DFT results

Calculations on LaYAlGaO₆ (R3) (-3% equibiaxial strain in (0001)) with PBE yield a hole mass (harmonic mean over directions) of 1.611 m_e, an energy relative to the unstrained cell of 27.20 meV/atom and a mean in-plane stress, positive in tension of -12.98 GPa.
With PBE, we obtain for YSc2Al2N5 (R3m) (remark: doubtful: the gap is so narrow that the bands may be inverted) a hole mass (harmonic mean over directions) of 0.435 m_e.
With LDA, we obtain for RbCaHfNbO₆ (F-43m) (remark: doubtful) a hole mass (harmonic mean over directions) of 1.315 m_e.
With r2SCAN, we obtain for Ba₂SrTi₃O₉ (Cmmm) (uniaxial [100] strain of +0.8%) (remark: doubtful) a hole mass (harmonic mean over directions) of 1.262 m_e.